First-principles data

Q: What does DFT-PBEsol give for Sr2RuGa (R3m) (at 3 GPa)?
A: The DOS within ~0.2 eV of E_F is 0.852 states/eV per atom and the average Fermi velocity is 3.120 10⁵ m/s.